1. CH3CCH adsorbed on the N/Ti-terminated TiN(100) surface: detailed balance with unit sticking on r²SCAN+rVV10//rev-vdW-DF2 (remark: the same calculation in rev-vdW-DF2 missed its lab check on binding energies) log10(k_d/s⁻¹) for desorption at 200 °C 9.7, log10(k_d/s⁻¹) for desorption at 300 °C 11.0, log10(k_d/s⁻¹) for desorption at 400 °C 11.9
2. BH2OC(CH3)(CHC(CH3)(O)) adsorbed on Ru(10-11): detailed balance with unit sticking on RPBE//rev-vdW-DF2 (remark: the same calculation in rev-vdW-DF2 missed its lab check on binding energies; some starts fell apart, so it may be short-lived) log10(k_d/s⁻¹) for desorption at 200 °C 8.9, log10(k_d/s⁻¹) for desorption at 300 °C 10.7, log10(k_d/s⁻¹) for desorption at 400 °C 11.9
3. CH3CH(CH3)NCHCH3 on Al-terminated θ-CuAl2(001): detailed balance with unit sticking on rev-vdW-DF2 (remark: this method missed its lab check on binding energies) log10(k_d/s⁻¹) for desorption at 200 °C -3.4, log10(k_d/s⁻¹) for desorption at 300 °C 0.5, log10(k_d/s⁻¹) for desorption at 400 °C 3.2
4. SiBr3Cl adsorbed on Si-terminated C54-TiSi2(111): detailed balance with unit sticking on optB88-vdW//rev-vdW-DF2 (remark: the same calculation in rev-vdW-DF2 missed its lab check on binding energies) log10(k_d/s⁻¹) for desorption at 200 °C 11.3, log10(k_d/s⁻¹) for desorption at 300 °C 12.2, log10(k_d/s⁻¹) for desorption at 400 °C 12.8
5. Co(Me-amd)2 adsorbed on Co(0001), Me-amd: N,N'-dimethylacetamidinate: detailed balance with unit sticking on optB88-vdW//rev-vdW-DF2 (remark: the same calculation in rev-vdW-DF2 missed its lab check on binding energies) log10(k_d/s⁻¹) for desorption at 200 °C -10.9, log10(k_d/s⁻¹) for desorption at 300 °C -4.6, log10(k_d/s⁻¹) for desorption at 400 °C -0.2
6. adsorbed I atom on IrAl(110) with mixed Al–Ir termination: detailed balance with unit sticking on rev-vdW-DF2 (remark: this method missed its lab check on binding energies) log10(k_d/s⁻¹) for desorption at 200 °C -16.8, log10(k_d/s⁻¹) for desorption at 300 °C -11.4, log10(k_d/s⁻¹) for desorption at 400 °C -7.6
7. CH2CNH adsorbed on Si-terminated TaSi2(10-12): detailed balance with unit sticking on RPBE//rev-vdW-DF2 (remark: the same calculation in rev-vdW-DF2 missed its lab check on binding energies) log10(k_d/s⁻¹) for desorption at 200 °C 4.4, log10(k_d/s⁻¹) for desorption at 300 °C 6.9, log10(k_d/s⁻¹) for desorption at 400 °C 8.6
8. SiH3Cl adsorbed on Si-terminated tetragonal WSi2(112): detailed balance with unit sticking on rev-vdW-DF2 (remark: this method missed its lab check on binding energies) log10(k_d/s⁻¹) for desorption at 200 °C 11.9, log10(k_d/s⁻¹) for desorption at 300 °C 12.3, log10(k_d/s⁻¹) for desorption at 400 °C 12.6
9. O3 adsorbed on Ni(111): detailed balance with unit sticking on RPBE//rev-vdW-DF2 (remark: the same calculation in rev-vdW-DF2 missed its lab check on binding energies; a stray imaginary mode, so a lower structure may lie near; some starts fell apart, so it may be short-lived) log10(k_d/s⁻¹) for desorption at 200 °C -4.5, log10(k_d/s⁻¹) for desorption at 300 °C -0.9, log10(k_d/s⁻¹) for desorption at 400 °C 1.6
10. cyclo-CH(CH2CH3)CH2CH2CH2CH2 adsorbed on Ir(211): detailed balance with unit sticking on r²SCAN+rVV10//rev-vdW-DF2 (remark: the same calculation in rev-vdW-DF2 missed its lab check on binding energies) log10(k_d/s⁻¹) for desorption at 200 °C 3.4, log10(k_d/s⁻¹) for desorption at 300 °C 5.8, log10(k_d/s⁻¹) for desorption at 400 °C 7.4
11. SiCl3OC(CH3)(CHC(CH3)(O)) adsorbed on Ru/Si-terminated CsCl-type RuSi(110): detailed balance with unit sticking on rev-vdW-DF2 (remark: this method missed its lab check on binding energies; a lower, chelated state may have been missed) log10(k_d/s⁻¹) for desorption at 200 °C 7.5, log10(k_d/s⁻¹) for desorption at 300 °C 9.6, log10(k_d/s⁻¹) for desorption at 400 °C 11.1
12. adsorbed Al(CH3)ClI on Al-terminated Al3Ti(110): detailed balance with unit sticking on RPBE//rev-vdW-DF2 (remark: the same calculation in rev-vdW-DF2 missed its lab check on binding energies; some starts fell apart, so it may be short-lived) log10(k_d/s⁻¹) for desorption at 200 °C 7.6, log10(k_d/s⁻¹) for desorption at 300 °C 9.3, log10(k_d/s⁻¹) for desorption at 400 °C 10.4
13. WCl5 adsorbed on the W(110) surface: detailed balance with unit sticking on rev-vdW-DF2 (remark: this method missed its lab check on binding energies; some starts fell apart, so it may be short-lived) log10(k_d/s⁻¹) for desorption at 200 °C -41.7, log10(k_d/s⁻¹) for desorption at 300 °C -31.3, log10(k_d/s⁻¹) for desorption at 400 °C -24.0
14. MoO2Br2(ads) on Si-terminated MoSi2(112), tetragonal phase: detailed balance with unit sticking on optB88-vdW//rev-vdW-DF2 (remark: the same calculation in rev-vdW-DF2 missed its lab check on binding energies; some starts fell apart, so it may be short-lived) log10(k_d/s⁻¹) for desorption at 200 °C -14.1, log10(k_d/s⁻¹) for desorption at 300 °C -8.5, log10(k_d/s⁻¹) for desorption at 400 °C -4.6
15. surface-bound Pt(CH2CHCH2)2 on PtSi (011) in the b < a < c axis setting, Si-terminated: detailed balance with unit sticking on optB88-vdW//rev-vdW-DF2 (remark: the same calculation in rev-vdW-DF2 missed its lab check on binding energies) log10(k_d/s⁻¹) for desorption at 200 °C -23.3, log10(k_d/s⁻¹) for desorption at 300 °C -16.2, log10(k_d/s⁻¹) for desorption at 400 °C -11.2
16. adsorbed Al(CH3)2I on Al-terminated Al3Ta(110): detailed balance with unit sticking on rev-vdW-DF2 (remark: this method missed its lab check on binding energies; some starts fell apart, so it may be short-lived) log10(k_d/s⁻¹) for desorption at 200 °C 1.6, log10(k_d/s⁻¹) for desorption at 300 °C 4.5, log10(k_d/s⁻¹) for desorption at 400 °C 6.4
17. CO2 adsorbed on the Hf/N-terminated HfN(100) surface: detailed balance with unit sticking on RPBE//rev-vdW-DF2 (remark: the same calculation in rev-vdW-DF2 missed its lab check on binding energies; the program warned about an electronic state) log10(k_d/s⁻¹) for desorption at 200 °C 5.0, log10(k_d/s⁻¹) for desorption at 300 °C 6.9, log10(k_d/s⁻¹) for desorption at 400 °C 8.2
18. CH2NH adsorbed on the Mo(110) surface: detailed balance with unit sticking on RPBE//rev-vdW-DF2 (remark: the same calculation in rev-vdW-DF2 missed its lab check on binding energies) log10(k_d/s⁻¹) for desorption at 200 °C -1.0, log10(k_d/s⁻¹) for desorption at 300 °C 2.3, log10(k_d/s⁻¹) for desorption at 400 °C 4.5
19. adsorbed SiO on the Si-terminated (011) surface of MnP-type RhSi (axis convention b < a < c): detailed balance with unit sticking on optB88-vdW//rev-vdW-DF2 (remark: the same calculation in rev-vdW-DF2 missed its lab check on binding energies) log10(k_d/s⁻¹) for desorption at 200 °C -13.8, log10(k_d/s⁻¹) for desorption at 300 °C -8.5, log10(k_d/s⁻¹) for desorption at 400 °C -4.8
20. HiPr-amd adsorbed on Al/Ni-terminated NiAl(110), HiPr-amd: N,N'-diisopropylacetamidine: detailed balance with unit sticking on rev-vdW-DF2 (remark: this method missed its lab check on binding energies) log10(k_d/s⁻¹) for desorption at 200 °C 4.6, log10(k_d/s⁻¹) for desorption at 300 °C 7.1, log10(k_d/s⁻¹) for desorption at 400 °C 8.8
21. SiCl2 adsorbed on Si-terminated NbSi2(10-12): detailed balance with unit sticking on rev-vdW-DF2 (remark: this method missed its lab check on binding energies) log10(k_d/s⁻¹) for desorption at 200 °C -4.3, log10(k_d/s⁻¹) for desorption at 300 °C -0.7, log10(k_d/s⁻¹) for desorption at 400 °C 1.8
22. Al(CH3)F2 on Al-terminated gamma-TiAl(110): detailed balance with unit sticking on rev-vdW-DF2 (remark: this method missed its lab check on binding energies) log10(k_d/s⁻¹) for desorption at 200 °C -2.2, log10(k_d/s⁻¹) for desorption at 300 °C 1.2, log10(k_d/s⁻¹) for desorption at 400 °C 3.5
23. HMe-amd adsorbed on Sc/Si-terminated ScSi(010) (axes c < a < b), HMe-amd: N,N'-dimethylacetamidine: detailed balance with unit sticking on rev-vdW-DF2 (remark: this method missed its lab check on binding energies; the program warned about an electronic state) log10(k_d/s⁻¹) for desorption at 200 °C 1.1, log10(k_d/s⁻¹) for desorption at 300 °C 4.1, log10(k_d/s⁻¹) for desorption at 400 °C 6.2
24. SiF3N(CH3)2 adsorbed on Ni/Si-terminated NiSi(111): detailed balance with unit sticking on optB88-vdW//rev-vdW-DF2 (remark: the same calculation in rev-vdW-DF2 missed its lab check on binding energies) log10(k_d/s⁻¹) for desorption at 200 °C 11.1, log10(k_d/s⁻¹) for desorption at 300 °C 12.3, log10(k_d/s⁻¹) for desorption at 400 °C 13.1